Compound; Space group; Functional; Volume [Å³ per atom]
scacchite (MnCl2); R-3m; r2SCAN+U+rVV10; 23